Relaxed structures from a DFT study of C at the coincidence interface of Cu(111) with Si-terminated 3C-SiC(111)

They can include metastable forms and reference structures, such as a clean host or a free molecule. Learned potentials proposed many of the starting structures, and made any amorphous part.

A periodic cell (C37Cu91Si36), relaxed in r2SCAN with the first 31 atoms held:
164
Lattice="8.8487 2.1895 0 -6.3205 6.5684 0 0 0 24.6907" pbc="T T T"
Si -6.311 6.565 21.035
Si -2.102 2.193 21.056
Si 0.854 2.906 21.062
Si 3.801 3.646 21.059
Si -4.214 4.379 21.062
Si -1.255 5.106 21.078
Si 1.691 5.828 21.056
Si -3.354 7.295 21.056
Si -0.404 8.031 21.062
C 4.23 1.941 21.624
C 2.111 4.128 21.624
C 5.064 4.869 21.624
C 1.278 1.195 21.674
C 7.186 2.686 21.674
C -0.829 3.401 21.689
C -2.945 5.589 21.689
C 0.008 6.327 21.689
C 2.941 7.057 21.674
Cu 1.317 2.078 23.549
Cu -1.25 2.238 23.498
Cu 6.401 2.279 23.549
Cu -0.014 4.308 23.487
Cu -2.566 4.429 23.487
Cu -3.741 6.535 23.498
Cu 1.226 6.544 23.498
Cu -6.311 6.565 23.499
Cu -1.185 6.579 23.487
Cu 3.686 6.581 23.549
Cu 3.895 2.175 23.578
Cu 2.481 4.3 23.578
Cu 5.029 4.463 23.578
Cu -0.049 1.456 0.89
Cu 2.518 1.461 0.906
Cu 5.059 1.459 0.901
Cu 1.22 3.622 0.895
Cu -1.317 3.654 0.866
Cu 3.763 3.651 0.915
Cu 6.277 3.665 0.903
Cu -0.019 5.817 0.869
Cu 2.49 5.824 0.899
Cu -5.082 5.86 0.891
Cu -2.543 5.859 0.872
Cu 5.01 5.872 0.894
Cu 1.245 8.017 0.893
Cu 1.195 0.74 2.949
Cu -2.601 2.935 2.941
Cu -0.075 2.92 2.94
Cu 7.515 2.921 2.949
Cu -3.857 5.132 2.944
Cu -1.325 5.114 2.932
Cu 1.202 5.104 2.949
Cu -0.053 7.293 2.948
Cu 2.466 7.306 2.945
Cu 2.467 2.922 2.966
Cu 4.996 2.923 2.966
Cu 3.727 5.122 2.959
Cu -2.583 7.308 2.957
Cu -1.374 2.198 4.987
Cu 1.164 2.199 5.002
Cu 3.702 2.201 5.03
Cu 6.221 2.186 5.01
Cu 8.746 2.197 4.999
Cu -2.635 4.4 4.99
Cu -0.096 4.382 4.996
Cu 2.44 4.384 5.019
Cu 4.955 4.394 5.001
Cu -3.894 6.594 5.003
Cu -1.356 6.573 5.006
Cu 1.174 6.567 5.003
Cu 3.687 6.588 4.999
Cu -0.138 1.468 7.028
Cu 6.177 3.647 7.038
Cu -1.413 3.663 7.019
Cu 4.896 5.863 7.043
Cu 2.401 1.489 7.076
Cu 4.932 1.457 7.09
Cu 1.146 3.659 7.067
Cu 3.677 3.666 7.103
Cu -0.121 5.842 7.053
Cu 2.396 5.842 7.077
Cu -5.195 5.86 7.055
Cu -2.68 5.871 7.053
Cu 1.136 8.025 7.052
Cu 1.109 0.752 9.097
Cu -0.137 2.898 9.063
Cu 7.414 2.901 9.078
Cu -3.994 5.148 9.128
Cu 6.032 5.084 9.055
Cu -1.436 5.226 9.074
Cu -0.139 7.308 9.135
Cu 2.367 7.302 9.119
Cu 2.377 2.938 9.168
Cu 4.887 2.909 9.16
Cu 1.108 5.111 9.156
Cu 3.583 5.114 9.182
Cu -2.686 7.338 9.158
C -1.489 3.682 10.174
Cu 8.683 2.201 11.129
Cu -1.564 2.077 11.198
Cu 6.137 2.103 11.203
Cu 1.028 2.238 11.194
Cu -3.987 6.636 11.203
Cu 1.126 6.558 11.229
Cu 3.572 2.178 11.307
Cu 4.809 4.302 11.313
Cu -2.859 4.394 11.303
Cu -0.16 4.432 11.337
Cu -1.454 6.573 11.312
Cu 3.594 6.591 11.278
Cu 2.333 4.381 11.412
Si 0.879 2.936 13.449
Si -3.326 7.292 13.449
Si 3.831 3.636 13.478
Si 6.784 4.328 13.477
Si -4.128 4.366 13.462
Si -1.203 5.124 13.475
Si 1.743 5.84 13.469
Si -6.269 6.565 13.452
Si -0.375 7.997 13.466
C 1.308 1.222 14.105
C 4.258 1.933 14.12
C 7.213 2.64 14.134
C -0.817 3.397 14.105
C 2.149 4.134 14.125
C 5.104 4.847 14.125
C -2.893 5.599 14.134
C 0.063 6.317 14.149
C 3.021 7.05 14.102
Si 1.299 1.215 16.001
Si 4.249 1.938 16.019
Si 7.202 2.658 16.016
Si -0.814 3.398 16.008
Si 2.143 4.131 16.021
Si 5.093 4.853 16.02
Si -2.909 5.593 16.02
Si 0.046 6.318 16.029
Si 2.997 7.048 16.006
C -0.388 1.696 16.631
C 2.562 2.426 16.638
C 5.516 3.151 16.642
C -2.496 3.887 16.643
C 0.453 4.61 16.645
C 3.407 5.347 16.64
C -4.598 6.082 16.632
C -1.644 6.806 16.649
C 1.312 7.53 16.644
Si -0.397 1.699 18.523
Si 2.553 2.426 18.534
Si 5.504 3.157 18.535
Si -2.506 3.889 18.539
Si 0.444 4.611 18.541
Si 3.394 5.347 18.535
Si -4.61 6.078 18.524
Si -1.656 6.807 18.542
Si 1.293 7.534 18.53
C 3.816 3.643 19.148
C -6.296 6.565 19.147
C -2.079 2.186 19.154
C 0.863 2.906 19.157
C -4.196 4.38 19.156
C -1.242 5.103 19.172
C 1.704 5.835 19.156
C -3.348 7.288 19.154
C -0.389 8.024 19.159

A periodic cell (C37Cu91Si36), relaxed in r2SCAN with the first 31 atoms held:
164
Lattice="8.8487 2.1895 0 -6.3205 6.5684 0 0 0 24.6907" pbc="T T T"
Si -6.311 6.565 21.035
Si -2.102 2.193 21.056
Si 0.854 2.906 21.062
Si 3.801 3.646 21.059
Si -4.214 4.379 21.062
Si -1.255 5.106 21.078
Si 1.691 5.828 21.056
Si -3.354 7.295 21.056
Si -0.404 8.031 21.062
C 4.23 1.941 21.624
C 2.111 4.128 21.624
C 5.064 4.869 21.624
C 1.278 1.195 21.674
C 7.186 2.686 21.674
C -0.829 3.401 21.689
C -2.945 5.589 21.689
C 0.008 6.327 21.689
C 2.941 7.057 21.674
Cu 1.317 2.078 23.549
Cu -1.25 2.238 23.498
Cu 6.401 2.279 23.549
Cu -0.014 4.308 23.487
Cu -2.566 4.429 23.487
Cu -3.741 6.535 23.498
Cu 1.226 6.544 23.498
Cu -6.311 6.565 23.499
Cu -1.185 6.579 23.487
Cu 3.686 6.581 23.549
Cu 3.895 2.175 23.578
Cu 2.481 4.3 23.578
Cu 5.029 4.463 23.578
Cu 0.012 1.412 0.892
Cu 2.578 1.415 0.892
Cu 5.12 1.42 0.891
Cu -1.257 3.613 0.873
Cu 1.275 3.578 0.89
Cu 3.823 3.608 0.906
Cu 6.339 3.628 0.903
Cu -5.021 5.813 0.888
Cu -2.482 5.816 0.868
Cu 0.038 5.775 0.867
Cu 2.55 5.777 0.899
Cu 5.072 5.827 0.894
Cu 1.307 7.977 0.889
Cu 1.323 0.649 2.939
Cu 0.042 2.835 2.946
Cu 2.58 2.828 2.937
Cu 7.634 2.843 2.947
Cu -3.732 5.042 2.938
Cu -1.208 5.032 2.941
Cu 1.312 5.019 2.94
Cu -2.458 7.22 2.941
Cu 0.062 7.217 2.941
Cu 2.585 7.219 2.936
Cu 5.114 2.846 2.956
Cu -2.481 2.854 2.953
Cu 3.848 5.03 2.951
Cu -1.202 2.083 5.008
Cu 1.339 2.062 4.987
Cu 3.881 2.074 4.99
Cu 6.393 2.083 5.004
Cu 2.602 4.23 4.967
Cu -2.453 4.275 5.015
Cu 0.074 4.253 5.009
Cu 5.13 4.271 5.019
Cu 1.337 6.445 4.98
Cu -3.699 6.455 4.986
Cu -1.176 6.453 5.014
Cu 3.87 6.452 4.975
Cu 2.599 8.645 4.973
Cu 0.088 1.316 7.022
Cu 2.673 1.32 7.025
Cu 2.624 5.615 6.96
Cu -4.954 5.699 6.988
Cu 1.358 7.878 7.013
Cu 5.177 1.313 7.077
Cu -1.181 3.509 7.082
Cu 1.369 3.457 7.057
Cu 3.905 3.481 7.073
Cu 6.412 3.517 7.091
Cu -2.42 5.697 7.093
Cu 0.109 5.671 7.067
Cu 5.135 5.709 7.079
Cu 2.655 6.964 8.89
Cu 1.454 0.615 8.966
Cu 0.087 2.743 9.112
Cu 7.729 2.739 9.073
Cu 1.384 4.85 9.096
Cu 3.904 4.873 9.126
Cu -3.706 4.989 9.136
Cu 0.165 7.097 9.113
Cu 2.669 2.714 9.177
Cu 5.21 2.723 9.177
Cu -2.462 2.784 9.152
Cu -1.14 4.938 9.162
Cu -2.348 7.139 9.155
Cu 2.964 8.246 10.743
Cu 1.538 6.258 11.099
Cu 1.243 1.91 11.246
Cu 6.626 1.926 11.225
Cu -1.31 2.13 11.203
Cu 0.167 4.184 11.25
Cu 4.074 6.236 11.175
Cu -3.576 6.455 11.214
Cu 2.673 4.075 11.301
Cu 5.172 4.106 11.301
Cu -2.369 4.292 11.256
Cu -1.03 6.386 11.254
Cu 3.988 1.963 11.389
C -0.403 0.63 11.849
Si -4.215 4.427 13.438
Si -1.275 5.134 13.426
Si 1.684 5.877 13.427
Si 2.928 0.763 13.469
Si 5.894 1.482 13.478
Si -2.114 2.211 13.499
Si 0.852 2.975 13.462
Si 3.803 3.683 13.465
Si -0.06 0.104 13.577
C 4.203 1.975 14.117
C -0.843 3.435 14.11
C 2.116 4.184 14.112
C 5.049 4.911 14.122
C -2.953 5.629 14.114
C -0.005 6.342 14.107
C 2.933 7.123 14.079
C 1.264 1.274 14.15
C 7.103 2.714 14.215
Si 1.266 1.254 16.031
Si 4.207 1.971 16.023
Si -0.843 3.427 16.014
Si 2.11 4.165 16.013
Si 5.052 4.892 16.022
Si -2.953 5.621 16.009
Si -0.003 6.343 16.006
Si 2.942 7.088 15.994
Si 7.135 2.7 16.062
C -0.427 1.726 16.649
C 2.528 2.463 16.649
C -2.528 3.917 16.639
C 0.421 4.641 16.638
C 3.366 5.388 16.632
C -4.638 6.108 16.631
C -1.686 6.832 16.639
C 1.258 7.558 16.641
C 5.457 3.191 16.666
Si -0.42 1.717 18.534
Si 2.532 2.447 18.54
Si 5.472 3.179 18.549
Si -2.527 3.908 18.538
Si 0.423 4.631 18.538
Si 3.37 5.369 18.533
Si -4.633 6.093 18.524
Si -1.68 6.824 18.538
Si 1.265 7.549 18.529
C 0.002 0.009 19.146
C 2.951 0.735 19.152
C 5.908 1.472 19.158
C -2.1 2.203 19.157
C 0.843 2.924 19.16
C 3.79 3.666 19.155
C -4.214 4.396 19.155
C -1.26 5.119 19.17
C 1.683 5.851 19.156

A periodic cell (C37Cu91Si36), relaxed in r2SCAN with the first 31 atoms held:
164
Lattice="8.8487 2.1895 0 -6.3205 6.5684 0 0 0 24.6907" pbc="T T T"
Si -6.311 6.565 21.035
Si -2.102 2.193 21.056
Si 0.854 2.906 21.062
Si 3.801 3.646 21.059
Si -4.214 4.379 21.062
Si -1.255 5.106 21.078
Si 1.691 5.828 21.056
Si -3.354 7.295 21.056
Si -0.404 8.031 21.062
C 4.23 1.941 21.624
C 2.111 4.128 21.624
C 5.064 4.869 21.624
C 1.278 1.195 21.674
C 7.186 2.686 21.674
C -0.829 3.401 21.689
C -2.945 5.589 21.689
C 0.008 6.327 21.689
C 2.941 7.057 21.674
Cu 1.317 2.078 23.549
Cu -1.25 2.238 23.498
Cu 6.401 2.279 23.549
Cu -0.014 4.308 23.487
Cu -2.566 4.429 23.487
Cu -3.741 6.535 23.498
Cu 1.226 6.544 23.498
Cu -6.311 6.565 23.499
Cu -1.185 6.579 23.487
Cu 3.686 6.581 23.549
Cu 3.895 2.175 23.578
Cu 2.481 4.3 23.578
Cu 5.029 4.463 23.578
Cu -0.053 1.483 0.893
Cu 2.512 1.489 0.903
Cu 5.054 1.485 0.9
Cu -1.322 3.68 0.864
Cu 1.213 3.651 0.892
Cu 3.759 3.677 0.911
Cu 6.275 3.69 0.9
Cu -0.027 5.846 0.866
Cu -5.09 5.888 0.893
Cu -2.548 5.886 0.868
Cu 2.484 5.855 0.895
Cu 5.005 5.899 0.889
Cu 1.24 8.046 0.898
Cu -2.605 2.984 2.933
Cu -0.084 2.977 2.942
Cu -3.868 5.183 2.941
Cu -1.339 5.17 2.928
Cu 1.19 5.165 2.933
Cu 3.721 5.175 2.949
Cu -0.067 7.348 2.949
Cu -2.597 7.357 2.947
Cu 1.186 0.792 2.956
Cu 2.453 2.976 2.955
Cu 4.99 2.974 2.958
Cu 7.51 2.977 2.956
Cu 2.454 7.359 2.954
Cu -1.38 2.279 4.997
Cu 1.146 2.281 5.003
Cu 3.685 2.276 4.997
Cu 6.213 2.268 5.011
Cu 8.737 2.275 5.021
Cu -2.644 4.467 4.978
Cu -0.111 4.478 4.982
Cu 2.414 4.471 4.982
Cu 4.947 4.466 4.984
Cu -3.907 6.66 5.008
Cu -1.381 6.658 5.008
Cu 1.147 6.654 5.006
Cu 3.678 6.663 5
Cu 2.38 1.577 7.044
Cu -1.399 3.783 7.014
Cu 1.108 3.787 7.034
Cu 3.635 3.772 7.027
Cu 6.165 3.76 7.044
Cu 2.362 5.966 7.044
Cu 4.901 5.955 7.031
Cu -0.151 1.576 7.061
Cu 4.908 1.582 7.076
Cu -2.684 5.926 7.054
Cu -5.196 5.953 7.091
Cu -0.16 5.973 7.078
Cu 1.118 8.141 7.078
Cu -2.662 3.097 9.011
Cu 2.301 3.075 9.05
Cu 3.575 5.284 9.045
Cu 1.087 0.885 9.124
Cu -0.196 3.082 9.081
Cu 4.817 3.099 9.106
Cu 7.37 3.076 9.113
Cu -1.431 5.262 9.146
Cu 1.069 5.275 9.129
Cu -2.718 7.358 9.054
Cu 2.34 7.453 9.137
Cu -3.98 5.2 9.18
Cu -0.193 7.485 9.172
Cu 3.28 2.046 11.037
Cu 4.962 4.989 11.046
Cu -1.515 2.394 11.163
Cu 0.924 2.426 11.156
Cu 8.531 2.395 11.151
Cu -0.2 4.6 11.232
Cu 2.356 4.56 11.196
Cu -4.158 6.639 11.234
Cu 1.024 6.783 11.247
Cu 5.86 2.517 11.269
Cu -2.629 4.728 11.315
Cu -1.445 6.814 11.276
Cu 3.474 6.802 11.358
C 4.053 3.544 11.745
Si -1.21 5.077 13.448
Si 1.747 5.807 13.446
Si -6.251 6.527 13.442
Si -2.043 2.154 13.473
Si 0.878 2.897 13.461
Si -4.131 4.334 13.479
Si -3.312 7.268 13.456
Si -0.378 7.982 13.459
Si 3.878 3.595 13.568
C 1.315 1.19 14.104
C 7.221 2.631 14.102
C -0.795 3.382 14.134
C 2.164 4.101 14.113
C -2.889 5.568 14.127
C 0.059 6.285 14.114
C 3.016 7.015 14.108
C 4.269 1.889 14.165
C 5.13 4.834 14.157
Si 1.307 1.194 16.003
Si 4.258 1.906 16.036
Si 7.205 2.647 16.004
Si -0.804 3.384 16.021
Si 2.147 4.111 16.016
Si 5.109 4.844 16.036
Si -2.902 5.569 16.023
Si 0.046 6.296 16.014
Si 2.999 7.024 16.009
C -0.382 1.677 16.63
C 2.567 2.407 16.641
C 5.523 3.134 16.646
C 0.463 4.597 16.647
C 3.413 5.328 16.642
C -4.594 6.06 16.63
C 1.31 7.515 16.628
C -2.484 3.874 16.661
C -1.637 6.779 16.657
Si -0.394 1.687 18.523
Si 2.556 2.416 18.534
Si 5.508 3.147 18.537
Si -2.501 3.881 18.548
Si 0.448 4.603 18.542
Si 3.397 5.336 18.536
Si -4.607 6.067 18.524
Si -1.652 6.792 18.547
Si 1.293 7.525 18.524
C 3.818 3.634 19.149
C -6.295 6.554 19.144
C -2.075 2.177 19.157
C 0.866 2.897 19.157
C -4.194 4.371 19.158
C -1.236 5.093 19.179
C 1.707 5.828 19.155
C -3.346 7.278 19.154
C -0.386 8.014 19.159

A slab (C37Cu91Si36, net moment 2 μB), relaxed in r2SCAN with the first 31 atoms held:
164
Lattice="8.8487 2.1895 0 -6.3205 6.5684 0 0 0 35.41" pbc="T T F"
Si -2.102 2.193 14.074
Si 0.854 2.906 14.081
Si 3.801 3.646 14.077
Si -4.214 4.379 14.081
Si -1.255 5.105 14.096
Si 1.691 5.828 14.074
Si -6.311 6.565 14.053
Si -3.354 7.295 14.074
Si -0.404 8.031 14.081
C 4.23 1.941 14.643
C 2.111 4.127 14.643
C 5.064 4.869 14.643
C 1.278 1.195 14.693
C 7.186 2.686 14.693
C -0.829 3.401 14.708
C -2.944 5.589 14.708
C 0.008 6.327 14.708
C 2.941 7.057 14.693
Cu -1.25 2.238 16.516
Cu -0.014 4.308 16.505
Cu -2.566 4.429 16.505
Cu -3.741 6.535 16.516
Cu 1.226 6.544 16.516
Cu -6.311 6.565 16.517
Cu -1.185 6.579 16.505
Cu 1.317 2.078 16.568
Cu 3.895 2.175 16.596
Cu 6.401 2.278 16.568
Cu 2.481 4.3 16.596
Cu 5.029 4.463 16.596
Cu 3.686 6.581 16.568
C 4.223 1.943 5.682
Si -2.084 2.199 6.433
Si 0.834 2.922 6.432
Si -1.249 5.086 6.432
Si 1.704 5.845 6.433
Si 4.633 6.568 6.433
Si 2.54 8.739 6.429
Si 3.009 0.773 6.581
Si 5.842 1.475 6.581
Si 3.818 3.579 6.585
C 1.286 1.222 7.042
C 7.156 2.674 7.043
C 2.122 4.117 7.048
C 5.068 4.846 7.048
C -2.929 5.604 7.047
C -0.006 6.327 7.047
C -0.833 3.402 7.091
C 2.96 7.051 7.083
C 4.223 1.942 7.384
Si 1.277 1.215 8.998
Si 7.168 2.674 9
Si -0.835 3.403 8.995
Si 2.117 4.127 9.005
Si 5.066 4.858 9.005
Si -2.937 5.596 9.004
Si 0.005 6.322 9.004
Si 2.959 7.051 8.993
Si 4.223 1.943 9.189
C -0.412 1.697 9.598
C -2.521 3.891 9.606
C 0.43 4.619 9.606
C 3.379 5.348 9.609
C -4.625 6.08 9.605
C 1.271 7.539 9.605
C 2.516 2.433 9.664
C 5.504 3.174 9.664
C -1.67 6.787 9.669
Si -0.411 1.7 11.529
Si -2.522 3.892 11.542
Si 0.43 4.617 11.542
Si 3.378 5.347 11.538
Si -4.624 6.078 11.53
Si 1.271 7.538 11.53
Si 2.525 2.432 11.568
Si 5.498 3.171 11.569
Si -1.67 6.795 11.574
C 3.801 3.647 12.146
C -4.209 4.38 12.145
C 1.69 5.839 12.142
C -6.311 6.565 12.134
C -2.085 2.195 12.154
C 0.841 2.913 12.156
C -1.253 5.096 12.171
C -3.364 7.288 12.154
C -0.404 8.026 12.156
Cu -0.008 1.45 18.612
Cu 2.556 1.457 18.618
Cu 5.1 1.454 18.612
Cu -1.279 3.65 18.586
Cu 1.256 3.616 18.612
Cu 3.802 3.644 18.626
Cu 6.319 3.661 18.619
Cu 0.019 5.812 18.586
Cu 2.53 5.816 18.619
Cu -5.043 5.853 18.611
Cu -2.503 5.855 18.586
Cu 5.051 5.865 18.613
Cu 1.288 8.011 18.612
Cu 1.271 0.725 20.68
Cu -2.525 2.917 20.675
Cu -0.004 2.908 20.672
Cu 2.533 2.91 20.686
Cu 5.068 2.909 20.687
Cu 7.591 2.908 20.68
Cu -3.782 5.113 20.674
Cu -1.257 5.102 20.66
Cu 1.269 5.093 20.674
Cu 3.801 5.103 20.687
Cu -2.513 7.292 20.674
Cu 0.017 7.283 20.673
Cu 2.54 7.289 20.68
Cu -1.264 2.178 22.739
Cu 1.263 2.178 22.741
Cu 3.797 2.178 22.74
Cu 6.327 2.174 22.741
Cu -2.524 4.371 22.735
Cu 0 4.366 22.735
Cu 2.531 4.368 22.74
Cu 5.061 4.368 22.74
Cu -3.786 6.56 22.739
Cu -1.257 6.556 22.735
Cu 1.27 6.553 22.739
Cu 3.799 6.56 22.74
Cu 2.533 8.745 22.743
Cu -0.002 1.449 24.804
Cu 5.057 1.448 24.804
Cu 2.528 1.45 24.803
Cu -1.265 3.639 24.803
Cu 1.264 3.639 24.803
Cu 3.792 3.639 24.803
Cu 6.32 3.637 24.804
Cu -5.054 5.829 24.804
Cu -2.526 5.829 24.803
Cu 0.001 5.827 24.804
Cu 2.53 5.828 24.805
Cu 5.057 5.828 24.803
Cu 1.265 8.015 24.806
Cu 1.26 0.714 26.86
Cu -2.531 2.902 26.861
Cu -0.004 2.903 26.86
Cu 2.525 2.902 26.861
Cu 5.053 2.902 26.861
Cu 7.58 2.901 26.86
Cu -3.794 5.092 26.86
Cu -1.267 5.091 26.861
Cu 1.262 5.091 26.862
Cu 3.79 5.091 26.861
Cu -2.532 7.28 26.861
Cu -0.003 7.279 26.861
Cu 2.527 7.281 26.861
Cu -1.267 2.17 28.902
Cu 1.261 2.172 28.901
Cu 3.789 2.17 28.903
Cu 6.317 2.17 28.903
Cu -2.531 4.36 28.903
Cu -0.002 4.361 28.903
Cu 2.526 4.36 28.904
Cu 5.054 4.359 28.904
Cu -3.796 6.55 28.901
Cu -1.267 6.549 28.903
Cu 1.262 6.55 28.903
Cu 3.79 6.549 28.903
Cu 2.525 8.739 28.902

A slab (C37Cu91Si36, net moment 0.3 μB), relaxed in r2SCAN with the first 31 atoms held:
164
Lattice="8.8487 2.1895 0 -6.3205 6.5684 0 0 0 35.41" pbc="T T F"
Si -2.102 2.193 14.074
Si 0.854 2.906 14.081
Si 3.801 3.646 14.077
Si -4.214 4.379 14.081
Si -1.255 5.105 14.096
Si 1.691 5.828 14.074
Si -6.311 6.565 14.053
Si -3.354 7.295 14.074
Si -0.404 8.031 14.081
C 4.23 1.941 14.643
C 2.111 4.127 14.643
C 5.064 4.869 14.643
C 1.278 1.195 14.693
C 7.186 2.686 14.693
C -0.829 3.401 14.708
C -2.944 5.589 14.708
C 0.008 6.327 14.708
C 2.941 7.057 14.693
Cu -1.25 2.238 16.516
Cu -0.014 4.308 16.505
Cu -2.566 4.429 16.505
Cu -3.741 6.535 16.516
Cu 1.226 6.544 16.516
Cu -6.311 6.565 16.517
Cu -1.185 6.579 16.505
Cu 1.317 2.078 16.568
Cu 3.895 2.175 16.596
Cu 6.401 2.278 16.568
Cu 2.481 4.3 16.596
Cu 5.029 4.463 16.596
Cu 3.686 6.581 16.568
C -1.69 6.801 5.29
Si -2.123 2.216 6.394
Si 0.862 2.959 6.393
Si -3.154 7.231 6.444
Si -0.573 7.865 6.438
Si -1.305 5.304 6.453
Si 1.65 5.83 6.515
Si 3.806 3.62 6.582
Si -4.167 4.392 6.558
Si -6.312 6.565 6.72
C 1.333 1.206 6.903
C 7.12 2.635 6.899
C -0.851 3.471 6.949
C 2.113 4.134 7.107
C 5.071 4.861 7.111
C 2.956 7.048 7.071
C 4.215 1.976 7.241
C -2.968 5.569 7.248
C 0.04 6.313 7.244
Si -0.841 3.433 8.932
Si 1.297 1.211 8.971
Si 7.152 2.659 8.97
Si 2.107 4.13 9.015
Si 5.076 4.865 9.02
Si 2.958 7.051 9.037
Si 4.224 1.941 9.075
Si -2.939 5.589 9.081
Si 0.013 6.316 9.075
C -0.414 1.704 9.525
C 2.526 2.426 9.638
C 5.5 3.163 9.639
C -2.507 3.881 9.649
C 0.425 4.603 9.648
C 3.38 5.347 9.628
C -4.635 6.089 9.641
C 1.277 7.551 9.641
C -1.674 6.807 9.695
Si -0.412 1.703 11.503
Si 2.529 2.423 11.549
Si 5.498 3.161 11.55
Si 3.378 5.35 11.544
Si -4.63 6.085 11.546
Si 1.273 7.546 11.546
Si -2.512 3.886 11.552
Si 0.425 4.607 11.551
Si -1.673 6.808 11.577
C 0.007 0.006 12.146
C 3.802 3.643 12.14
C -2.084 2.185 12.154
C 0.844 2.903 12.156
C -4.207 4.381 12.155
C -1.253 5.101 12.187
C 1.688 5.838 12.153
C -3.366 7.29 12.168
C -0.403 8.029 12.171
Cu -0.008 1.45 18.612
Cu 2.555 1.457 18.619
Cu 5.098 1.453 18.613
Cu -1.278 3.648 18.587
Cu 1.256 3.616 18.613
Cu 3.802 3.644 18.627
Cu 6.319 3.66 18.62
Cu 0.019 5.812 18.586
Cu 2.53 5.816 18.619
Cu -5.043 5.852 18.612
Cu -2.504 5.853 18.586
Cu 5.051 5.863 18.613
Cu 1.288 8.01 18.612
Cu 1.27 0.724 20.68
Cu -2.525 2.916 20.675
Cu -0.004 2.907 20.672
Cu 2.533 2.909 20.686
Cu 5.067 2.908 20.688
Cu 7.591 2.907 20.681
Cu -3.783 5.111 20.673
Cu -1.257 5.101 20.66
Cu 1.268 5.093 20.674
Cu 3.801 5.103 20.688
Cu -2.513 7.291 20.674
Cu 0.017 7.282 20.673
Cu 2.539 7.288 20.681
Cu -1.265 2.176 22.739
Cu 1.263 2.176 22.741
Cu 3.796 2.176 22.74
Cu 6.327 2.173 22.741
Cu -2.524 4.369 22.735
Cu -0.001 4.364 22.735
Cu 2.53 4.367 22.74
Cu 5.061 4.367 22.74
Cu -3.786 6.558 22.739
Cu -1.258 6.554 22.735
Cu 1.269 6.552 22.739
Cu 3.798 6.559 22.741
Cu 2.532 8.744 22.744
Cu -0.002 1.448 24.804
Cu 2.527 1.448 24.803
Cu 5.056 1.447 24.805
Cu -1.266 3.637 24.803
Cu 1.263 3.637 24.804
Cu 3.792 3.637 24.803
Cu 6.319 3.635 24.804
Cu -5.055 5.827 24.805
Cu -2.527 5.827 24.803
Cu 0 5.825 24.804
Cu 2.529 5.826 24.805
Cu 5.056 5.826 24.804
Cu 1.264 8.014 24.806
Cu 1.259 0.712 26.86
Cu -2.532 2.9 26.861
Cu -0.005 2.9 26.86
Cu 2.525 2.9 26.861
Cu 5.052 2.899 26.862
Cu 7.579 2.898 26.861
Cu -3.794 5.09 26.86
Cu -1.267 5.088 26.861
Cu 1.262 5.089 26.862
Cu 3.789 5.089 26.862
Cu -2.532 7.278 26.861
Cu -0.004 7.277 26.862
Cu 2.527 7.279 26.861
Cu -1.268 2.168 28.902
Cu 1.26 2.169 28.902
Cu 3.788 2.168 28.903
Cu 6.316 2.167 28.904
Cu -2.531 4.357 28.903
Cu -0.003 4.358 28.903
Cu 2.525 4.358 28.904
Cu 5.053 4.357 28.904
Cu -3.797 6.547 28.901
Cu -1.268 6.547 28.904
Cu 1.261 6.547 28.904
Cu 3.79 6.547 28.903
Cu 2.524 8.737 28.902
